First-principles data

At the r2SCAN level, an In atom (with a share of the trapped electrons; neighbours O at 2.06 and 2.15 Å; H at 1.89 Å; nearest metal In at 2.76 Å; 1.55 Å from the defect) at an O vacancy holding one H (charge -1; as H on metal; the missing O was bonded to 2 In and 2 Zn; nearest metals In at 1.5 Å, In at 2.1 Å, Zn at 2.5 Å, Zn at 2.6 Å and Ga at 3.9 Å) in InGaZnO4 in a low-density amorphous state at 5.24 g/cm³ (remark: a learned potential made the glass; metals trap two of the electrons, and in HSE06 such forms are almost never as stable as charge +1) shows a number of s electrons gained within the atom's sphere on introducing the defect of 0.13.
According to r²SCAN+rVV10, H in place of O at the 180° domain wall on (21-30) in wurtzite ZnO (an IDB* with a kink every 2½ cells, whose step moves those kinks, charge +1, one defect per 89 Å² of wall) has a shortest H bond length at the most stable site at the domain wall of 1.84 Å, a QTAIM (Bader) net charge of H at its lowest-energy position at the domain wall of -0.48 e, a shortest bond length of H in the energetically favored domain of 1.94 Å and a Bader charge of H in its preferred domain of -0.50 e.
According to rev-vdW-DF2, the reaction Co(EtCp)* → Co* + (EtCp)* on Al/Co-terminated CoAl(110) (remark: DFT didn't follow the whole path) has a r(Co···C) of the scissile bond in the transition structure of 3.07 Å, a magnitude of the imaginary vibrational wavenumber at the saddle point, slab kept rigid of 114 cm-1, a Bader charge on the adsorbate in the transition state (net) of -1.31 e and a zero-point vibrational energy correction to the forward reaction barrier of -0.08 eV.
According to RPBE on r²SCAN geometries, glide by [100] on the (010) slip plane of MoSi2 (molybdenum disilicide) (I4/mmm, #139) (interplanar spacing 1.60 Å at the slip plane) (remark: not checked against measurements) has a γ_usf with in-plane atomic positions held fixed and relaxation along the plane normal of 2132 mJ/m².